GGA-PBEsol predicts that wolframite-type scandium tantalate has an average distance from the Sc site to its 8 nearest neighbors of 2.385 Å.